Compound, System, Theory, Remark, on-site force constant of Al along the softest direction [eV/Å²], on-site force constant of Al along the intermediate principal axis [eV/Å²], Maximum principal value of the onsite force-constant tensor Φii of the aluminum atom [eV/Å²]
4H-carborundum, "Al_C defect, 4H, hexagonal C site, charge state -1", HSE, "from a small supercell, whose images affect the defect strongly", 24.4, 25.1, 25.1